When NbO2 (I41/amd, no. 141) is calculated with r2SCAN, the DOS within ~0.2 eV of EF is 0.239 states/eV per atom and the total-energy difference E − E_C2/m is 26.82 meV per atom.
We ran rVV10 on Ta2W3N5 (P-6m2, no. 187) (+2.4% (0001) biaxial strain) and found that its DOS within ~0.2 eV of EF is 0.405 states/eV per atom.
We ran PBE on Ni4Al2BiSb (Pm, no. 6) (under uniaxial strain of +1% in the [001] direction) and found that its DOS within ~0.2 eV of EF is 0.417 states/eV per atom.
We ran PBE on W3Pt (Pm-3m, no. 221) and found that its DOS within ~0.2 eV of EF is 0.768 states/eV per atom, its ⟨vF⟩ is 6.055 10⁵ m/s, its Voigt–Reuss–Hill shear modulus is 121.5 GPa, its isotropic Young's modulus in the Voigt–Reuss–Hill (VRH) scheme is 321.0 GPa, its single-crystal elastic constant C11 is 386.1 GPa and its single-crystal elastic constant C12 is 256.2 GPa.
We ran r2SCAN on W7Mo (P-4m2) (+2% uniaxial strain along [110]) (remark: doubtful) and found that its DOS within ~0.2 eV of EF is 0.346 states/eV per atom.
When ordered W0.5Mo0.5 (Imma, no. 74) (starting from the Imma phase) is calculated with r²SCAN+SOC, the DOS within ~0.2 eV of EF is 0.459 states/eV per atom and the ⟨vF⟩ is 7.679 10⁵ m/s.
We ran PBEsol on Sr (Im-3m) and found that its DOS within ~0.2 eV of EF is 1.129 states/eV per atom, its ⟨vF⟩ is 2.858 10⁵ m/s, its unscreened plasma energy averaged over polarisation directions is 2.529 eV and its direction-averaged resistivity scaling figure of merit (ρ0λ) is 31.44 10⁻¹⁶ Ω m².
We ran PBE on a sheet of RuPd4AlI2 and found that its DOS within ~0.2 eV of EF is 0.880 states/eV per atom.
We ran PBE on SnSi3C2Ge2 (Pm, no. 6) (sheared by +1.5% between the [001] and [010] axes) and found that its DOS within ~0.2 eV of EF is 0.258 states/eV per atom, its strain-induced change in total energy is 0.424 meV per atom and its shear stress is 0.581 GPa.
When IrCu2Sn (R3m, no. 160) (at 2.5 gigapascals) is calculated with LAK, the DOS within ~0.2 eV of EF is 0.240 states/eV per atom.
When a sheet of Hf2VSe6 (in-plane strain: +0.5%, biaxial) is calculated with PBE, the DOS within ~0.2 eV of EF is 0.536 states/eV per atom, the spin polarization around the Fermi energy is 83.91 %, the maximum site-projected spin moment is 1.248 Bohr magnetons, the strain-induced change in total energy is 0.431 meV per atom and the average in-plane stress (tensile positive) is 0.364 N/m.
When CoNi2Si6 (P-3m1, no. 164) (-1.5% (0001) biaxial strain) is calculated with PBE, the DOS within ~0.2 eV of EF is 0.190 states/eV per atom and the ⟨σ∥⟩ (tension positive) is -4.947 GPa.
When GaBSb2 (R3m) is calculated with PBEsol, the DOS within ~0.2 eV of EF is 0.070 states/eV per atom.
When a sheet of Nb3WS4Se4 is calculated with WC, the DOS within ~0.2 eV of EF is 0.608 states/eV per atom.
We ran LDA (VWN) on ZrBr (R-3m, no. 166) (remark: doubtful) and found that its DOS within ~0.2 eV of EF is 0.205 states/eV per atom.
When TaW3 (Cmmm, no. 65) is calculated with LDA, the DOS within ~0.2 eV of EF is 0.377 states/eV per atom and the ⟨vF⟩ is 7.738 10⁵ m/s.
When CaZrPd4Bi2 (R-3m) (+1.5% biaxial strain in the (0001) plane) is calculated with PBE, the DOS within ~0.2 eV of EF is 0.271 states/eV per atom.
When ScIn2P2As (P-6m2, no. 187) (at 1.5 gigapascals) is calculated with optB88-vdW, the DOS within ~0.2 eV of EF is 0.154 states/eV per atom.
When TiW2NbSi4 (Pmm2, no. 25) is calculated with r2SCAN, the DOS within ~0.2 eV of EF is 0.411 states/eV per atom.
When InAgO (Cmme) is calculated with PBE (remark: doubtful), the DOS within ~0.2 eV of EF is 0.067 states/eV per atom.
When Ni2InSb (Pmn21, no. 31) (sheared by +1.8% between the [001] and [010] axes) is calculated with PBEsol (remark: doubtful: the k-mesh, or the interpolation on it, may be too coarse), the DOS within ~0.2 eV of EF is 0.381 states/eV per atom.
We ran rev-vdW-DF2 on TaNbAsP (Imm2) (+4.5% shear strain between [001] and [010]) (remark: doubtful) and found that its DOS within ~0.2 eV of EF is 0.126 states/eV per atom.
We ran AM05 on TiTaRu2 (P4/mmm, no. 123) (+2% (110) biaxial strain) and found that its DOS within ~0.2 eV of EF is 0.789 states/eV per atom, its ⟨vF⟩ is 3.587 10⁵ m/s, its strain-induced change in total energy is 12.24 meV per atom and its ⟨σ∥⟩ (tension positive) is 6.627 GPa.
When Al3Mn (Pm-3m, no. 221) is calculated with r2SCAN, the DOS within ~0.2 eV of EF is 0.455 states/eV per atom, the ⟨vF⟩ is 6.966 10⁵ m/s, the spin polarization around the Fermi energy is -4.53 % and the maximum site-projected spin moment is 3.411 Bohr magnetons.